With PET-OMAD-S (machine-learned potential), we obtain for cubic InPdIrHf (F-43m, no. 216) (remark: without LO-TO splitting) a highest zone-center phonon frequency of 162 cm-1.
Calculations on monoclinic Cs4H4TeS3 (Cm, no. 8) (using the Rb4H4TeS3 cell parameters) with MACE-MPA-0+D3(BJ) (machine-learned potential) (remark: without LO-TO splitting) yield a highest zone-center phonon frequency of 4214 cm-1.
Calculations on CsNaCrCl6 (P312) with SevenNet-0 (machine-learned potential) (remark: without LO-TO splitting) yield a highest zone-center phonon frequency of 310 cm-1.
Calculations on rhombohedral Pb2Cd2SeTe3 (R3m, no. 160) (using the Cd2Hg2SeTe3 cell parameters) with DFT-PBEsol (remark: without LO-TO splitting) yield a highest zone-center phonon frequency of 203 cm-1.